Simulation summary

DFT (PBEsol) run on AgInGeO4 (space group I-4) (remark: doubtful) finished: hole effective mass (harmonic mean over directions) = 3.158 m_e
PET-OMAD-S (machine-learned potential) run on orthorhombic hafnium titanium telluride HfTiTe4 (space group Imma, no. 74), (110) slab, film thickness 8.3 Å finished: surface energy γ = 0.4 J/m²
HISS run on SnGe2 (space group I41/amd), (001) surface, 4.5 Å film, hydrogen-capped (remark: doubtful: this k-mesh is coarse for a metal) finished: VBM depth below vacuum = 5.8 eV
HSEsol run on tetragonal rubidium potassium iodide Rb4KI5 (space group I4/mmm, no. 139), (110) slab, film thickness 14.5 Å finished: computed bandgap = 4.7 eV
DFT (PBEsol) run on triclinic calcium aluminum germanide CaAl3Ge (space group P1, no. 1), V_Al^{0} (site 2 of 3), vs. pure elements, 25 atoms/cell finished: formation energy = 0.4 eV
HISS run on monoclinic calcium scandium bismuth oxide Ca2ScBiO6 (space group P2_1/c, no. 14), Sb_Bi, on 1 of 4 sublattice sites finished: computed widest band gap in the vicinity of the Fermi level = 4.572 eV, computed E_gap (HOMO-LUMO) = 4.572 eV
DFT (PBEsol) run on trigonal europium manganese arsenide EuMn2As2 (space group P-3m1, no. 164), B_i^{0}, 30 atoms/cell finished: electronic density of states near the Fermi level (within about 0.4 eV) = 1.492 states/eV per atom, net μ_spin per cell = 0.000 μ_B, maximum atom-resolved spin moment = 6.705 μ_B
v2-sregTM run on tetragonal Hf3Fe2Cu intermetallic (space group P4/mmm, no. 123), Pt_Fe, on 1 of 8 sublattice sites (remark: doubtful) finished: net μ_spin per cell = 1.51 μ_B, maximum atom-resolved spin moment = 0.791 μ_B